Computed values

Calculations on tricarbonyl(2,3-dimethylbutadiene)ruthenium adsorbed on amorphous SiO2 with 2.1 OSiMe3 and 2.1 OH per nm² (adsorbed as the whole molecule, 0.69 per square nanometre) with rev-vdW-DF2//r²SCAN+rVV10 (remark: not checked against measurements; one small patch, and a learned potential made the glass; the surface is metastable, as it has a lower form) yield an adsorption energy (negative if bound) of -0.65 eV.
With PBEsol ΔSCF on r²SCAN+rVV10 geometries, we obtain for a surface Ga atom (bonded to 4 O, and to O of the adsorbate; 2.6 Å below the adsorbate-free surface's top heavy atom) beside intact adsorbed EtOH on a-InGaZnO$_4$ (6.9 OH/nm²) (adsorbate coverage of 0.86 per nm²) (remark: its lab check passed, but had no case like this; one small patch, and a learned potential made the glass; the surface is metastable, as it has a lower form; its calibration, in a metal, may not carry over) a core-level Ga 2p3/2 binding energy (from the vacuum level of the adsorbate-free surface, calibrated to one measured line) of 1121.98 eV.